{"formula": "bismuth oxytelluride (Bi2O2Te)", "sg": "I4/mmm, no. 139", "xc": "r2SCAN", "lowest optical phonon frequency at Γ (imaginary shown as negative) [cm^-1]": 20.50}